DFT results

compound	symmetry	system	functional	remark	result	experimental value
In$_{2}$BAsSb$_{2}$	Pm, no. 6	-	PET-MAD-S 1.6 (machine-learned potential)	-	Debye temperature (elastic) 240.4 K	-
B2 HfCo	Pm$\bar{3}$m, no. 221	-	DFT-LDA	not the ground state; doubtful	magnetic moment per atom 0.0 μ_B/atom	-
rock-salt NaBr	Fm$\bar{3}$m, no. 225	at 6 gigapascals	DFT (PBE)	-	hole effective mass (harmonic mean over directions) 0.829 m_0	-
Na$_{2}$CoGeO$_{4}$	Pmn2$_{1}$, no. 31	moments aligned ferromagnetically	HSE06 hybrid DFT	-	highest spin moment of any atom 2.673 μ_B	Na2CoGeO4 (phase not stated): ordered moment 3 μB (for Co, 1.2 K)